First-principles data

Cu4Ni2Ca(101) surface (I4/mmm), 7.6 Å thick layer / r2SCAN+rVV10 / electronic density of states near the Fermi level (within about 0.2 eV): 0.573 states/eV per atom
GaNb(001) surface (I4_1/amd), 4.9 Å thick layer / r2SCAN+D3(BJ)-ATM / electronic density of states near the Fermi level (within about 0.2 eV): 0.334 states/eV per atom
Zn3NbTi2(110) surface (P4/mmm), 4.0 Å thick layer / r2SCAN meta-GGA / electronic density of states near the Fermi level (within about 0.2 eV): 1.608 states/eV per atom
AlCo2Ta(110) surface (Fm-3m), 4.2 Å thick layer / r2SCAN meta-GGA / electronic density of states near the Fermi level (within about 0.2 eV): 0.805 states/eV per atom / electron spin polarization in an energy window around E_F: -1.88 % / max. atomic spin moment m_s: 0.959 Bohr magnetons
La6CSb2, (111) film, film thickness ~12 Å, plane indexed on the ordered lattice, Sm replacing the outermost La atoms / DFT (PBEsol) / electronic density of states near the Fermi level (within about 0.2 eV): 3.513 states/eV per atom / electron spin polarization in an energy window around E_F: 77.83 % / max. atomic spin moment m_s: 5.521 Bohr magnetons
Sc6GeSe2S3(010) surface (C2/m), 11.2 Å thick layer / HSEsol / electronic density of states near the Fermi level (within about 0.2 eV): 0.365 states/eV per atom
Ni4Co (I4/m) / PBEsol+SOC / electronic density of states near the Fermi level (within about 0.2 eV): 1.350 states/eV per atom / max. atomic spin moment m_s: 1.724 Bohr magnetons / maximum on-site orbital magnetic moment (absolute value): 0.073 Bohr magnetons
Al3Ag4 (Immm) / HSE03 / electronic density of states near the Fermi level (within about 0.2 eV): 0.238 states/eV per atom
PtCo2Si2, (100) film, thickness: approx. 13 Å, indexing: ordered cell / HSE06 hybrid DFT / electronic density of states near the Fermi level (within about 0.2 eV): 0.472 states/eV per atom
Al2RhNb(110) surface (P4/mmm), 4.1 Å thick layer / r2SCAN+D3(BJ)-ATM / electronic density of states near the Fermi level (within about 0.2 eV): 0.423 states/eV per atom
Mo2W3Nb4 (P-3m1) / mBEEF / electronic density of states near the Fermi level (within about 0.2 eV): 0.508 states/eV per atom
ScAuZnAl (F-43m), (110) surface, 9.1 Å film / MGGAC / electronic density of states near the Fermi level (within about 0.2 eV): 0.396 states/eV per atom
Al4CuCoRu2, (110) film, approximately 8 Å thick, with Ag on the outermost Al sites / r2SCAN meta-GGA / electronic density of states near the Fermi level (within about 0.2 eV): 0.541 states/eV per atom / electron spin polarization in an energy window around E_F: -11.74 % / max. atomic spin moment m_s: 1.959 Bohr magnetons
Zr3Se2(100) surface (I4/mmm), 7.3 Å thick layer / DFT (PBEsol) / electronic density of states near the Fermi level (within about 0.2 eV): 1.161 states/eV per atom
MoV2Si (Ama2) / OFR2 / electronic density of states near the Fermi level (within about 0.2 eV): 0.748 states/eV per atom
Cu2STe (P4mm), sheet, 1 layer / DFT-LDA (remark: doubtful) / electronic density of states near the Fermi level (within about 0.2 eV): 0.520 states/eV per atom
NiSc, (110) film, approximately 9 Å thick, with Pd on the outermost Ni sites / HSE06 hybrid DFT / electronic density of states near the Fermi level (within about 0.2 eV): 0.486 states/eV per atom
Sn4PdIr2(10-11) surface (R-3m), 7.2 Å thick layer / vdW-DF / electronic density of states near the Fermi level (within about 0.2 eV): 0.533 states/eV per atom
Al2Au2U(110) surface (Cmme), 4.3 Å thick layer / MS0 (remark: not the ground state) / electronic density of states near the Fermi level (within about 0.2 eV): 0.885 states/eV per atom / electron spin polarization in an energy window around E_F: 12.08 % / max. atomic spin moment m_s: 2.800 Bohr magnetons
ordered LaGa0.5Al2.5(010) surface (Amm2), 16.5 Å thick layer / DFT (PBEsol) (remark: doubtful) / electronic density of states near the Fermi level (within about 0.2 eV): 0.496 states/eV per atom
In2AuPt2La3Mg (Amm2) / r2SCAN meta-GGA / electronic density of states near the Fermi level (within about 0.2 eV): 0.669 states/eV per atom
ZnNb4Si(101) surface (P4/mcc), 3.9 Å thick layer / HSE12 / electronic density of states near the Fermi level (within about 0.2 eV): 0.387 states/eV per atom
NbSr2O4 (I4/mmm) / TASK / electronic density of states near the Fermi level (within about 0.2 eV): 0.403 states/eV per atom
WTa2Si2(100) surface (P4/mbm), 13.1 Å thick layer / HISS / electronic density of states near the Fermi level (within about 0.2 eV): 0.279 states/eV per atom